{"compound": "SrCaZn2Cl8", "space_group": "I-4", "method": "DFT-r2SCAN", "remark": "doubtful: it includes the strain energy of another functional's geometry", "mixing enthalpy with respect to I41/a SrZnCl4 and I41/a CaZnCl4 [meV per atom]": 2.809}